First-principles data

SnZr2 (space group I4/mcm, #140)
functional: GGA-PBEsol
volume: 22.2 Å³ per atom